Calculated properties

Q: What does r²SCAN give for TaAs [I41md]?
A: The density is 12.21 g/cm3, the average nearest-neighbor distance ⟨dNN⟩ is 2.613 Å, the a-axis length is 3.443 Å, the unit-cell edge length c is 11.74 Å and the mean nearest-neighbour (NN) distance of arsenic for a coordination number of 6 is 2.618 Å.
When it is measured, a = 3.435, c = 11.641 Å (body-centered tetragonal).

Task: estimate the r²SCAN result for YLuLa6O2 [P4/mmm] (SL with (m, n) = (1, 1)).
Answer: density 6.756 g/cm3, average nearest-neighbor distance ⟨dNN⟩ 2.801 Å, a-axis length 7.326 Å, unit-cell edge length c 5.171 Å, mean nearest-neighbour (NN) distance of lutetium for a coordination number of 12 3.653 Å and mean nearest-neighbour (NN) distance of yttrium for a coordination number of 12 3.669 Å